First-principles data

Compound; Symmetry; Case; Theory; Result; measured
HgBe3S2Te2; P3m1, #156; -; r2SCAN+SOC; volume per atom 23.0 Å3/atom; -
bismuthinite (Bi2S3); -; -0.75% biaxial strain in the (100) plane; DFT (LDA); calculated bandgap 1.26 eV; unstrained Bi2S3 (Pnma): band gap 1.3 eV (298 K)
CoZnSb; F-43m; -; DFT-r2SCAN; volume per atom 16.6 Å3/atom; -
Mg2BrI3; Pm, #6; +3% uniaxial strain along [010]; HLE17; calculated bandgap 4.42 eV; -